Computed values

Au5Al2 [C2/c] | SCAN (remark: doubtful: it includes the strain energy of another functional's geometry) | ΔHf -0.39 eV per atom